Relaxed structures from a DFT study of these cases:
- a Si vacancy with added H near the interface of Si4O5N2 on Si(001)
- a Si vacancy near the interface of Si4O5N2 on Si(001)

They can include metastable forms and reference structures, such as a clean host or a free molecule. Learned potentials proposed many of the starting structures, and made any amorphous part.

A periodic cell (H7N22O54Si153, charge -1), relaxed in r2SCAN:
236
Lattice="11.5491 0 0 0 11.5491 0 -0.5436 -0.5228 28.8671" pbc="T T T"
O 10.904 7.28 0.099
O 3.304 11.338 0.327
O 0.404 11.37 0.31
Si 9.302 3.837 0.533
Si 10.306 11.419 0.507
O 5.155 6.046 0.601
Si 4.947 11.261 0.629
Si 2.193 3.587 0.671
Si 4.577 7.556 0.66
Si 5.18 3.302 0.821
Si 9.474 7.451 0.964
Si 2.28 7.617 1.033
Si 1.852 11.376 1.135
Si 9.569 1.802 1.81
O 5.56 8.098 1.842
Si 5.479 5.251 2.043
Si 1.81 5.553 2.045
Si 9.566 9.578 1.961
Si 5.487 1.478 2.137
Si 9.398 5.523 2.197
Si 1.852 1.852 2.252
Si 5.543 9.686 2.3
Si 1.835 9.454 2.405
Si 7.59 1.748 3.272
Si 11.36 1.884 3.421
Si 7.412 5.622 3.41
Si 11.409 5.584 3.431
Si 7.629 9.675 3.403
Si 3.67 5.585 3.531
Si 11.347 9.479 3.528
Si 3.713 1.75 3.656
Si 3.708 9.601 3.771
Si 7.514 7.629 4.714
Si 11.37 -0.072 4.802
Si 7.595 -0.036 4.838
Si 7.512 3.68 4.751
Si 11.366 7.523 4.824
Si 11.39 3.733 4.869
Si 3.717 7.542 4.902
Si 3.721 3.713 4.95
Si 3.664 -0.065 5.095
Si 9.489 -0.066 6.221
Si 9.432 3.74 6.182
Si 1.744 7.564 6.205
Si 5.664 7.591 6.213
Si 9.421 7.566 6.152
Si 1.675 -0.075 6.283
Si 5.685 -0.071 6.278
Si 1.754 3.719 6.26
Si 5.672 3.711 6.258
Si 9.463 9.512 7.532
Si 1.727 1.825 7.649
Si 9.476 1.842 7.599
Si 1.755 5.666 7.606
Si 5.674 5.67 7.598
Si 9.441 5.67 7.564
Si 1.716 9.506 7.558
Si 5.647 9.518 7.592
Si 5.667 1.825 7.674
Si 3.708 5.687 8.947
Si 3.659 9.536 8.889
Si 11.368 9.516 8.939
Si 3.681 1.828 8.965
Si 7.604 1.827 9.031
Si 11.369 1.84 9.011
Si 7.572 5.682 8.993
Si 11.367 5.684 8.964
Si 7.577 9.521 8.955
Si -0.163 -0.121 10.338
Si 3.674 -0.117 10.288
Si 3.653 3.757 10.324
Si -0.154 7.629 10.329
Si 3.665 7.649 10.29
Si 7.595 7.621 10.348
Si 7.605 -0.132 10.372
Si -0.176 3.766 10.354
Si 7.588 3.773 10.372
Si 5.605 -0.121 11.629
Si 5.603 3.739 11.638
Si 5.61 7.691 11.615
Si 1.775 -0.093 11.693
Si 1.729 3.821 11.735
Si 1.763 7.609 11.716
Si 9.52 7.625 11.744
Si 9.529 -0.167 11.794
Si 9.5 3.793 11.773
Si 5.506 5.732 12.865
Si 1.731 1.849 13.047
Si 5.566 1.784 12.984
Si 9.447 1.815 13.072
Si 9.603 5.744 13.133
Si 1.847 9.55 13.084
Si 5.713 9.578 13.069
Si 1.585 5.733 13.159
Si 9.612 9.463 13.252
Si 7.476 5.814 14.051
Si 3.639 5.738 14.292
Si 7.461 1.728 14.364
Si -0.191 1.843 14.437
Si 3.673 1.855 14.389
Si 3.808 9.525 14.432
Si 7.604 9.62 14.541
Si 0.073 9.413 14.649
Si -0.283 5.943 14.991
Si 7.273 3.86 15.251
Si 7.419 7.555 15.628
Si 3.739 -0.064 15.748
Si 3.591 3.831 15.692
Si -0.17 -0.104 15.787
Si 3.6 7.589 15.774
Si 11.229 3.67 15.924
Si 7.612 -0.008 16.051
Si 1.177 7.682 16.167
Si 9.436 6.86 16.61
Si 8.967 3.74 16.752
Si 5.571 4.456 16.778
Si 1.768 0.221 16.982
H 1.837 1.71 17.01
Si 5.62 6.822 16.952
Si 1.707 4.101 17.101
Si 5.544 -0.033 17.264
Si 9.675 -0.055 17.441
N 9.032 5.308 17.415
H 1.654 5.559 17.419
O 8.188 2.63 17.755
O 1.08 8.108 17.794
O 5.288 10.086 18.094
O 5.975 3.929 18.322
N 9.771 7.51 18.269
O 9.532 10.146 18.343
N 5.576 1.298 18.453
O 2.117 3.437 18.544
O 6.115 6.94 18.527
O 10.173 1.065 18.567
Si 6.802 2.561 18.608
Si 9.573 5.918 18.873
Si 1.793 -0.087 19.302
Si 1.623 8.373 19.308
O 3.257 8.628 19.256
Si 9.39 8.834 19.274
O 10.957 5.236 19.383
Si 4.332 9.853 19.408
N 3.5 -0.182 19.608
Si 4.484 1.226 19.821
Si 7.062 7.05 19.837
N 7.781 8.633 19.87
N 1.085 9.955 19.901
N 0.989 1.403 19.982
Si 10.813 1.241 20.059
O 7.305 2.321 20.125
Si 1.898 2.931 20.053
N 8.399 5.917 20.093
O 1.205 7.04 20.247
N 3.438 2.422 20.644
Si 0.355 5.641 20.638
O 5.349 9.564 20.644
O 7.487 -0.341 20.707
O 10.347 8.926 20.652
O 10.533 -0.094 20.927
O 10.113 2.432 20.913
O 1.279 4.269 20.868
H 6.125 6.887 20.948
Si 6.959 9.689 20.924
Si -0.142 10.105 21.096
Si 7 1.133 21.211
N 5.328 1.046 21.37
Si 8.971 5.628 21.677
N 10.726 5.866 21.937
H 2.9 0.395 22.135
Si 3.85 1.509 22.108
O 8.595 4.133 22.182
Si 9.201 2.64 22.255
O 7.963 1.591 22.431
O 8.068 6.658 22.547
O 7.254 9.226 22.471
O 0.568 10.273 22.578
O 5.603 7.42 23.347
Si 7.189 7.808 23.254
O 10.096 2.464 23.582
H 1.342 4.866 23.626
Si 10.937 6.166 23.632
O 3.907 2 23.663
O 10.753 7.756 23.981
Si 0.986 10.837 24.076
H 7.022 4.412 24.278
N 0.834 5.474 24.255
O 3.203 8.085 24.324
O 2.473 -0.101 24.386
O 9.637 5.544 24.408
O -0.003 0.502 24.475
Si 4.684 7.512 24.674
Si 3.543 1.002 24.933
Si 10.486 1.636 24.907
N 7.804 7.765 24.863
N 7.084 4.959 25.126
N 0.851 9.456 25.079
Si 8.363 6.095 25.256
Si 10.874 8.733 25.279
O 4.886 0.24 25.425
O 4.577 6.027 25.36
O 9.765 9.896 25.418
Si 2.169 8.486 25.531
O 9.225 0.907 25.619
N 5.353 8.624 25.805
Si 1.324 5.532 25.914
O -0.461 2.704 25.955
Si 7.039 8.835 25.998
N 7.26 10.558 26.015
Si 5.717 5.143 26.142
O 3.014 1.921 26.157
O 1.804 7.051 26.203
Si 8.895 11 26.245
O 2.45 4.443 26.34
O 10.872 7.869 26.64
O 2.929 9.364 26.648
Si 5.918 -0.083 26.653
N 5.079 3.672 26.774
N -0.024 5.222 26.947
N 8.843 6.15 26.887
Si 3.383 3.284 27
Si 4.431 9.104 27.164
O 6.469 1.303 27.293
Si -0.398 3.58 27.309
O 6.278 6.028 27.394
Si 10.436 6.482 27.364
O 7.446 8.375 27.51
O 9.226 10.983 27.837
Si 6.056 2.758 27.921
Si 7.616 6.791 27.91
N 5.084 10.538 27.878
O 0.694 2.851 28.238
O 9.837 3.547 28.217
O 4.373 7.894 28.215
O 7.402 3.454 28.488
H 1.2 7.33 28.548
N 3.175 3.017 28.723

A periodic cell (H7N22O54Si153, charge +3), relaxed in r2SCAN:
236
Lattice="11.5491 0 0 0 11.5491 0 -0.5436 -0.5228 28.8671" pbc="T T T"
O 10.907 7.285 0.118
O 0.405 11.364 0.337
O 3.31 11.34 0.357
Si 9.299 3.841 0.532
Si 10.307 11.422 0.504
O 5.165 6.039 0.61
Si 4.956 11.268 0.624
Si 2.192 3.576 0.668
Si 4.591 7.552 0.661
Si 5.18 3.292 0.814
Si 9.472 7.449 0.967
Si 2.29 7.607 1.029
Si 1.854 11.371 1.145
Si 9.567 1.802 1.821
O 5.569 8.096 1.849
Si 5.485 5.242 2.044
Si 9.559 9.577 1.967
Si 1.812 5.546 2.054
Si 5.496 1.478 2.153
Si 9.402 5.521 2.206
Si 1.85 1.85 2.275
Si 5.55 9.68 2.31
Si 1.836 9.434 2.416
Si 7.595 1.74 3.28
Si 11.356 1.879 3.428
Si 7.415 5.611 3.411
Si 11.411 5.575 3.431
Si 7.632 9.674 3.413
Si 3.672 5.568 3.528
Si 11.343 9.481 3.526
Si 3.719 1.74 3.66
Si 3.707 9.591 3.775
Si 7.516 7.622 4.711
Si 11.372 -0.08 4.812
Si 7.514 3.674 4.755
Si 11.372 7.515 4.821
Si 7.595 -0.042 4.852
Si 11.389 3.728 4.879
Si 3.722 7.523 4.899
Si 3.721 3.702 4.958
Si 3.672 -0.082 5.108
Si 9.421 7.559 6.143
Si 9.485 -0.073 6.228
Si 9.429 3.732 6.184
Si 1.749 7.558 6.197
Si 5.667 7.58 6.207
Si 1.676 -0.083 6.287
Si 5.688 -0.081 6.294
Si 1.756 3.709 6.261
Si 5.676 3.698 6.258
Si 9.465 9.498 7.525
Si 9.474 1.836 7.603
Si 1.756 5.658 7.598
Si 5.672 5.659 7.59
Si 9.442 5.666 7.555
Si 1.724 9.492 7.554
Si 5.649 9.494 7.597
Si 1.73 1.816 7.652
Si 5.665 1.821 7.685
Si 3.709 5.676 8.94
Si 3.659 9.52 8.894
Si 11.369 9.512 8.925
Si 3.679 1.818 8.974
Si 7.605 1.811 9.039
Si 11.367 1.827 9.003
Si 7.571 5.675 8.984
Si 11.367 5.679 8.95
Si 7.58 9.499 8.952
Si -0.161 -0.132 10.326
Si 3.681 -0.133 10.287
Si -0.181 3.759 10.331
Si 3.654 3.758 10.324
Si -0.156 7.624 10.309
Si 3.671 7.623 10.29
Si 7.588 7.599 10.349
Si 7.607 -0.159 10.364
Si 7.582 3.773 10.364
Si 5.611 -0.148 11.625
Si 5.604 3.726 11.639
Si 5.605 7.678 11.633
Si 1.775 -0.103 11.677
Si 1.711 3.795 11.725
Si 1.748 7.621 11.709
Si 9.528 7.625 11.738
Si 9.532 -0.19 11.776
Si 9.508 3.766 11.761
Si 5.497 5.712 12.871
Si 1.736 1.83 13.034
Si 5.594 1.762 12.963
Si 9.433 1.787 13.049
Si 1.625 5.726 13.122
Si 9.597 5.728 13.099
Si 1.852 9.551 13.08
Si 5.71 9.563 13.083
Si 9.608 9.451 13.249
Si 7.487 5.798 14.066
Si 3.695 1.832 14.342
Si 3.625 5.72 14.334
Si 7.47 1.718 14.368
Si -0.2 1.796 14.393
Si 3.794 9.528 14.444
Si 7.612 9.635 14.545
Si 0.081 9.403 14.644
Si -0.188 5.867 14.972
Si 7.261 3.849 15.261
Si 7.387 7.564 15.604
Si 3.644 3.774 15.693
Si -0.185 -0.116 15.797
Si 3.762 -0.046 15.754
Si 3.612 7.58 15.791
Si 11.186 3.611 15.897
Si 7.616 -0.003 16.061
Si 1.192 7.705 16.177
Si 9.405 6.814 16.539
Si 8.942 3.731 16.768
Si 5.586 4.439 16.818
Si 1.769 0.135 16.978
H 1.811 1.749 16.974
Si 1.714 3.399 16.991
Si 5.622 6.803 16.986
Si 5.561 -0.021 17.283
N 9.082 5.326 17.417
Si 9.666 -0.048 17.459
O 8.202 2.642 17.785
O 1.034 8.056 17.839
O 5.307 10.092 18.093
H 10.907 7.722 18.189
N 9.893 7.541 18.302
O 6.001 3.939 18.353
O 9.528 10.138 18.352
N 5.581 1.313 18.452
O 6.145 6.928 18.535
O 10.184 1.074 18.559
Si 6.812 2.558 18.643
O 2.023 3.614 18.562
Si 9.617 5.874 18.907
O 3.27 8.64 19.204
Si 1.81 -0.064 19.336
O 11.034 5.276 19.373
Si 1.657 8.384 19.357
Si 9.351 8.905 19.37
Si 4.346 9.864 19.405
N 3.513 -0.17 19.59
Si 4.498 1.24 19.833
N 1.004 1.443 19.935
Si 7.056 7.02 19.877
N 7.763 8.617 19.884
N 1.098 9.969 19.904
Si 10.82 1.269 20.059
O 7.321 2.308 20.142
Si 1.91 2.976 20.074
N 8.436 5.928 20.086
O 1.226 7.064 20.279
N 3.454 2.45 20.614
O 5.338 9.549 20.644
O 7.475 -0.35 20.704
Si 0.383 5.657 20.694
O 10.359 8.954 20.675
O 10.56 -0.076 20.909
O 10.123 2.455 20.905
O 1.299 4.285 20.911
H 6.103 6.831 20.963
Si 6.938 9.69 20.957
Si -0.115 10.134 21.134
Si 7.007 1.127 21.239
N 5.328 1.056 21.372
Si 8.987 5.638 21.712
N 10.737 5.881 21.947
H 2.872 0.452 22.109
Si 3.853 1.54 22.12
O 8.594 4.137 22.16
Si 9.214 2.649 22.268
O 7.988 1.583 22.436
O 8.06 6.695 22.501
O 7.251 9.23 22.482
O 0.598 10.296 22.585
O 5.604 7.423 23.348
Si 7.186 7.81 23.281
O 10.12 2.481 23.578
O 3.922 2.016 23.667
H 1.21 4.704 23.713
Si 10.949 6.174 23.663
O 10.779 7.759 24.003
Si 1.004 10.855 24.107
H 7.027 4.392 24.301
N 0.84 5.468 24.265
O 3.208 8.098 24.327
O 2.497 -0.089 24.374
O 9.613 5.55 24.371
O 0.012 0.522 24.472
Si 4.684 7.515 24.682
Si 3.559 1.011 24.944
Si 10.497 1.65 24.915
N 7.815 7.763 24.872
N 7.082 4.961 25.134
N 0.86 9.472 25.092
Si 8.364 6.089 25.271
Si 10.886 8.745 25.302
O 4.902 0.253 25.429
O 4.576 6.031 25.366
O 9.773 9.906 25.416
Si 2.178 8.495 25.538
O 9.234 0.918 25.614
N 5.364 8.626 25.811
Si 1.33 5.537 25.93
O -0.453 2.725 25.954
Si 7.048 8.838 26.01
N 7.27 10.561 26.02
Si 5.714 5.147 26.149
O 3.014 1.925 26.16
O 1.795 7.061 26.197
Si 8.903 11.011 26.243
O 2.451 4.447 26.358
Si 5.933 -0.077 26.657
O 10.875 7.884 26.662
O 2.936 9.367 26.66
N 5.08 3.674 26.782
N 8.854 6.148 26.895
Si 3.386 3.286 27.001
N -0.016 5.229 26.97
Si 4.44 9.107 27.166
O 6.488 1.306 27.301
Si -0.398 3.587 27.317
O 6.28 6.032 27.4
Si 10.444 6.491 27.38
O 7.458 8.377 27.52
O 9.24 10.997 27.838
Si 6.062 2.759 27.918
Si 7.62 6.79 27.912
N 5.09 10.544 27.883
O 9.831 3.542 28.219
O 4.384 7.903 28.229
O 0.683 2.842 28.252
O 7.391 3.466 28.513
H 1.202 7.327 28.55
N 3.173 3.007 28.731

A periodic cell (H7N22O54Si153, charge +3), relaxed in r2SCAN:
236
Lattice="11.5491 0 0 0 11.5491 0 -0.5436 -0.5228 28.8671" pbc="T T T"
O 10.907 7.288 0.119
O 3.309 11.337 0.349
O 0.406 11.364 0.33
Si 9.297 3.838 0.53
Si 10.309 11.42 0.505
O 5.163 6.04 0.605
Si 4.954 11.267 0.626
Si 2.191 3.577 0.674
Si 4.587 7.552 0.661
Si 5.178 3.292 0.816
Si 9.473 7.45 0.973
Si 2.288 7.607 1.03
Si 1.855 11.37 1.142
Si 9.568 1.801 1.817
O 5.569 8.095 1.846
Si 5.484 5.242 2.04
Si 9.562 9.579 1.967
Si 5.493 1.477 2.149
Si 1.812 5.546 2.053
Si 9.404 5.518 2.204
Si 1.852 1.847 2.271
Si 5.55 9.681 2.304
Si 1.837 9.437 2.412
Si 7.594 1.739 3.276
Si 11.357 1.878 3.425
Si 7.415 5.61 3.407
Si 11.412 5.574 3.43
Si 7.632 9.673 3.409
Si 3.673 5.571 3.526
Si 11.346 9.478 3.526
Si 3.718 1.74 3.66
Si 3.71 9.591 3.771
Si 7.517 7.621 4.706
Si 11.373 -0.08 4.807
Si 7.594 -0.043 4.847
Si 7.514 3.673 4.75
Si 11.371 7.514 4.818
Si 11.39 3.726 4.875
Si 3.722 7.526 4.895
Si 3.722 3.703 4.954
Si 3.672 -0.081 5.104
Si 9.422 7.557 6.14
Si 9.487 -0.074 6.223
Si 9.43 3.731 6.179
Si 1.75 7.556 6.193
Si 5.668 7.579 6.203
Si 1.677 -0.084 6.282
Si 5.688 -0.083 6.29
Si 1.758 3.709 6.257
Si 5.676 3.698 6.254
Si 1.724 9.491 7.55
Si 9.466 9.497 7.521
Si 1.731 1.815 7.646
Si 9.475 1.835 7.597
Si 1.757 5.658 7.594
Si 5.674 5.659 7.586
Si 9.443 5.665 7.551
Si 5.65 9.492 7.592
Si 5.665 1.821 7.68
Si 3.71 5.676 8.935
Si 11.368 5.679 8.947
Si 3.66 9.517 8.888
Si 7.582 9.498 8.947
Si 11.371 9.511 8.921
Si 3.679 1.818 8.97
Si 7.606 1.81 9.033
Si 11.369 1.827 8.997
Si 7.573 5.673 8.981
Si -0.159 -0.132 10.321
Si 3.683 -0.137 10.28
Si -0.181 3.758 10.327
Si 3.656 3.759 10.32
Si -0.156 7.624 10.307
Si 3.671 7.622 10.287
Si 7.59 7.598 10.345
Si 7.607 -0.16 10.358
Si 7.585 3.77 10.359
Si 5.612 -0.151 11.62
Si 5.608 3.723 11.632
Si 5.607 7.676 11.627
Si 1.779 -0.105 11.669
Si 1.712 3.794 11.72
Si 1.749 7.619 11.707
Si 9.529 7.626 11.735
Si 9.532 -0.188 11.769
Si 9.511 3.766 11.758
Si 5.51 5.708 12.862
Si 1.746 1.827 13.026
Si 5.598 1.759 12.956
Si 9.439 1.786 13.044
Si 1.625 5.724 13.124
Si 9.595 5.73 13.097
Si 1.849 9.552 13.075
Si 5.712 9.56 13.078
Si 9.602 9.456 13.242
Si 7.489 5.798 14.068
Si 3.703 1.836 14.34
Si 3.638 5.707 14.319
Si 7.473 1.721 14.36
Si -0.188 1.788 14.381
Si 3.794 9.521 14.436
Si 7.61 9.636 14.544
Si 0.073 9.401 14.635
Si -0.182 5.839 14.937
Si 7.273 3.848 15.259
Si 7.431 7.562 15.598
Si 3.768 -0.05 15.745
Si 3.659 3.777 15.699
Si -0.185 -0.118 15.791
Si 3.611 7.563 15.767
Si 11.195 3.597 15.883
Si 7.628 0.005 16.052
Si 1.159 7.698 16.156
Si 9.428 6.89 16.66
Si 8.962 3.74 16.757
Si 5.606 4.45 16.818
Si 1.774 0.14 16.962
H 1.827 1.751 16.976
Si 1.718 3.407 16.981
Si 5.65 6.817 16.974
Si 5.572 0.009 17.263
N 9.111 5.32 17.394
Si 9.672 -0.046 17.456
O 8.212 2.652 17.779
O 1.129 8.095 17.805
O 5.319 10.117 18.11
N 9.791 7.524 18.279
O 9.536 10.153 18.35
N 5.58 1.336 18.445
O 6.012 3.957 18.361
O 10.189 1.085 18.553
Si 6.829 2.578 18.64
O 2.016 3.619 18.559
O 6.033 7.004 18.58
Si 9.599 5.918 18.895
Si 1.805 -0.05 19.314
H 3.846 7.766 19.252
O 3.322 8.588 19.327
Si 9.398 8.851 19.296
O 10.992 5.255 19.387
Si 1.499 8.363 19.351
Si 4.434 9.977 19.459
N 3.511 -0.152 19.605
Si 4.503 1.288 19.829
N 1.002 1.439 19.932
Si 7.067 7.053 19.872
N 7.796 8.636 19.892
N 1.135 9.963 19.905
Si 10.813 1.266 20.055
O 7.327 2.315 20.141
Si 1.896 2.979 20.068
N 8.4 5.912 20.08
O 1.216 7.037 20.272
N 3.444 2.465 20.613
O 10.404 8.93 20.632
O 7.49 -0.33 20.719
Si 0.335 5.625 20.695
O 5.38 9.568 20.681
O 10.568 -0.091 20.89
O 10.121 2.441 20.918
O 1.28 4.276 20.913
H 6.115 6.883 20.968
Si 7.008 9.697 20.98
Si -0.115 10.122 21.13
Si 7.011 1.143 21.244
N 5.327 1.077 21.361
Si 8.959 5.632 21.699
N 10.712 5.875 21.95
H 2.874 0.454 22.099
Si 3.85 1.545 22.121
O 8.583 4.132 22.164
Si 9.213 2.651 22.28
O 7.979 1.593 22.451
O 8.05 6.692 22.506
O 7.29 9.24 22.507
O 0.607 10.292 22.573
O 5.605 7.448 23.343
Si 7.194 7.812 23.294
O 10.121 2.485 23.586
O 3.919 2.016 23.665
H 1.158 4.666 23.729
Si 10.933 6.171 23.666
O 10.771 7.758 23.996
Si 1.003 10.852 24.103
H 7.032 4.377 24.312
N 0.83 5.465 24.258
O 3.209 8.102 24.319
O 2.494 -0.088 24.365
O 9.604 5.546 24.381
O 0.006 0.517 24.456
Si 4.685 7.521 24.682
Si 3.557 1.01 24.947
Si 10.499 1.647 24.92
N 7.813 7.757 24.884
N 7.078 4.957 25.138
N 0.857 9.467 25.082
Si 8.357 6.083 25.283
Si 10.88 8.742 25.299
O 4.901 0.252 25.424
O 4.578 6.034 25.357
O 9.771 9.905 25.413
Si 2.176 8.493 25.531
O 9.235 0.915 25.614
N 5.361 8.629 25.813
Si 1.323 5.533 25.926
O -0.442 2.717 25.956
Si 7.045 8.838 26.02
N 7.269 10.56 26.021
O 3.01 1.924 26.158
Si 5.708 5.148 26.151
O 1.791 7.058 26.183
Si 8.902 11.009 26.246
O 2.446 4.444 26.349
Si 5.929 -0.076 26.657
O 10.871 7.877 26.655
O 2.931 9.367 26.652
N 5.074 3.675 26.781
N 8.85 6.144 26.905
Si 3.381 3.286 27.004
N -0.02 5.226 26.969
Si 4.434 9.109 27.168
O 6.484 1.309 27.295
Si -0.398 3.583 27.321
O 6.275 6.036 27.397
Si 10.442 6.488 27.384
O 7.454 8.377 27.528
O 9.239 10.993 27.838
Si 6.058 2.76 27.919
Si 7.615 6.789 27.921
N 5.086 10.546 27.881
O 9.824 3.534 28.209
O 4.375 7.903 28.226
O 0.681 2.842 28.257
O 7.387 3.467 28.51
H 1.203 7.323 28.548
N 3.17 3.008 28.73

A periodic cell (H7N22O54Si153, charge +3), relaxed in r2SCAN:
236
Lattice="11.5491 0 0 0 11.5491 0 -0.5436 -0.5228 28.8671" pbc="T T T"
O 10.897 7.29 0.121
O 3.302 11.333 0.343
O 0.402 11.363 0.325
Si 9.289 3.833 0.53
Si 10.305 11.418 0.503
O 5.15 6.035 0.604
Si 4.946 11.262 0.627
Si 2.182 3.572 0.684
Si 4.578 7.549 0.66
Si 5.167 3.286 0.824
Si 9.465 7.452 0.981
Si 2.28 7.604 1.034
Si 1.849 11.367 1.142
Si 9.563 1.797 1.816
O 5.569 8.093 1.837
Si 5.476 5.24 2.04
Si 9.558 9.581 1.969
Si 1.807 5.543 2.057
Si 5.488 1.47 2.151
Si 9.4 5.515 2.203
Si 1.847 1.84 2.275
Si 5.546 9.677 2.3
Si 1.831 9.437 2.412
Si 7.589 1.736 3.277
Si 11.352 1.875 3.427
Si 7.41 5.608 3.406
Si 11.407 5.573 3.433
Si 7.626 9.671 3.409
Si 3.67 5.57 3.53
Si 11.342 9.476 3.528
Si 3.714 1.736 3.664
Si 3.708 9.588 3.769
Si 7.514 7.619 4.705
Si 11.369 -0.082 4.81
Si 7.591 -0.045 4.849
Si 7.511 3.671 4.751
Si 11.368 7.514 4.82
Si 11.387 3.724 4.876
Si 3.72 7.526 4.896
Si 3.721 3.701 4.954
Si 3.67 -0.085 5.104
Si 9.42 7.557 6.141
Si 9.484 -0.076 6.225
Si 9.427 3.73 6.181
Si 1.748 7.556 6.194
Si 5.667 7.578 6.204
Si 1.676 -0.086 6.283
Si 5.686 -0.084 6.292
Si 1.756 3.708 6.257
Si 5.674 3.697 6.256
Si 9.465 9.496 7.523
Si 1.732 1.814 7.645
Si 9.473 1.834 7.598
Si 1.757 5.658 7.594
Si 5.675 5.659 7.588
Si 9.442 5.665 7.553
Si 1.724 9.49 7.551
Si 5.65 9.491 7.594
Si 5.665 1.819 7.683
Si 3.71 5.676 8.935
Si 11.369 5.679 8.946
Si 3.66 9.517 8.89
Si 11.371 9.511 8.922
Si 3.677 1.816 8.971
Si 7.605 1.81 9.036
Si 11.37 1.826 8.996
Si 7.573 5.675 8.982
Si 7.582 9.499 8.95
Si -0.157 -0.131 10.321
Si 3.684 -0.138 10.284
Si -0.176 3.758 10.324
Si 3.658 3.758 10.319
Si -0.153 7.625 10.307
Si 3.673 7.622 10.289
Si 7.591 7.599 10.348
Si 7.608 -0.16 10.363
Si 7.587 3.772 10.361
Si 5.612 -0.148 11.626
Si 5.609 3.725 11.631
Si 5.609 7.679 11.631
Si 1.779 -0.107 11.673
Si 1.715 3.792 11.717
Si 1.751 7.622 11.71
Si 9.534 7.631 11.735
Si 9.536 -0.185 11.77
Si 9.517 3.766 11.754
Si 5.508 5.709 12.864
Si 1.752 1.828 13.025
Si 5.604 1.766 12.959
Si 9.445 1.79 13.044
Si 1.636 5.722 13.121
Si 9.602 5.731 13.089
Si 1.85 9.551 13.084
Si 5.709 9.562 13.083
Si 9.607 9.46 13.244
Si 7.497 5.793 14.055
Si 3.708 1.842 14.34
Si 3.64 5.718 14.331
Si 7.482 1.729 14.361
Si -0.18 1.788 14.379
Si 3.792 9.525 14.448
Si 7.616 9.643 14.539
Si 0.073 9.402 14.649
Si -0.166 5.831 14.921
Si 7.284 3.855 15.266
Si 7.417 7.561 15.57
Si 3.787 -0.039 15.747
Si 3.669 3.781 15.703
Si -0.172 -0.111 15.798
Si 3.605 7.571 15.787
Si 11.209 3.598 15.879
Si 7.638 0.012 16.049
Si 1.144 7.685 16.17
Si 9.409 6.907 16.655
Si 8.981 3.749 16.757
Si 5.614 4.452 16.824
Si 1.794 0.159 16.956
H 1.844 1.772 16.983
Si 1.729 3.421 16.988
Si 5.65 6.818 16.969
Si 5.591 0.004 17.272
N 9.154 5.329 17.397
Si 9.68 -0.027 17.457
O 8.236 2.667 17.785
O 1.068 8.006 17.848
O 5.342 10.12 18.095
N 9.762 7.554 18.267
N 5.612 1.338 18.448
O 6.03 3.958 18.364
O 9.528 10.183 18.366
O 6.176 6.966 18.517
O 10.205 1.103 18.554
Si 6.851 2.58 18.643
O 2.001 3.644 18.576
Si 9.618 5.958 18.889
Si 1.677 8.514 19.246
O 3.295 8.681 19.214
Si 1.839 -0.019 19.307
Si 9.389 8.876 19.301
O 11.063 5.362 19.375
Si 4.392 9.908 19.407
N 3.538 -0.14 19.584
Si 4.53 1.27 19.825
N 1.014 1.449 19.936
Si 7.09 7.054 19.859
N 7.802 8.639 19.913
N 1.11 10.019 19.871
Si 10.824 1.281 20.056
O 7.356 2.311 20.144
Si 1.926 2.954 20.062
N 8.438 5.915 20.087
O 1.377 7.078 20.395
N 3.47 2.466 20.608
O 10.415 8.936 20.626
O 7.494 -0.341 20.722
O 5.361 9.571 20.652
Si 0.281 5.498 20.769
O 10.561 -0.063 20.906
O 10.148 2.473 20.92
H 6.123 6.857 20.935
O 1.284 4.232 20.955
Si 6.971 9.695 20.971
H 2.049 7.148 21.097
Si -0.119 10.143 21.105
Si 7.028 1.134 21.24
N 5.347 1.084 21.368
Si 8.929 5.621 21.71
N 10.697 5.834 21.986
H 2.892 0.451 22.089
Si 3.868 1.543 22.116
O 8.568 4.121 22.173
Si 9.22 2.647 22.279
O 8.006 1.574 22.446
O 8.041 6.688 22.515
O 7.247 9.234 22.506
O 0.616 10.282 22.551
O 5.588 7.418 23.347
Si 7.171 7.81 23.292
O 10.131 2.499 23.588
O 3.917 2.015 23.662
Si 10.914 6.144 23.708
H 1 4.528 23.836
O 10.775 7.734 24.003
Si 0.999 10.849 24.084
H 7.015 4.363 24.331
N 0.822 5.431 24.264
O 3.196 8.089 24.305
O 2.487 -0.089 24.357
O -0.003 0.511 24.435
O 9.579 5.527 24.398
Si 4.674 7.511 24.687
Si 3.55 1.009 24.941
Si 10.499 1.643 24.917
N 7.797 7.754 24.883
N 7.055 4.956 25.148
N 0.847 9.464 25.065
Si 8.331 6.082 25.295
Si 10.873 8.738 25.299
O 4.892 0.251 25.423
O 4.556 6.031 25.374
O 9.761 9.898 25.406
Si 2.165 8.491 25.519
O 9.235 0.91 25.608
N 5.347 8.627 25.808
Si 1.313 5.524 25.941
O -0.435 2.71 25.954
Si 7.031 8.838 26.019
N 7.26 10.559 26.019
O 2.998 1.923 26.152
Si 5.689 5.144 26.165
O 1.771 7.054 26.161
Si 8.895 11.005 26.243
O 2.434 4.438 26.365
O 2.92 9.362 26.64
Si 5.92 -0.078 26.657
O 10.863 7.874 26.655
N 5.061 3.669 26.79
N 8.835 6.149 26.911
Si 3.37 3.276 27.013
N -0.034 5.22 26.976
Si 4.421 9.107 27.166
O 6.475 1.306 27.296
Si -0.408 3.573 27.325
O 6.263 6.037 27.405
Si 10.429 6.487 27.389
O 7.438 8.377 27.528
O 9.237 10.988 27.832
Si 6.047 2.754 27.928
Si 7.601 6.793 27.931
N 5.075 10.542 27.877
O 9.803 3.518 28.193
O 4.356 7.898 28.219
O 0.667 2.839 28.268
O 7.374 3.466 28.519
H 1.198 7.316 28.55
N 3.159 2.995 28.735
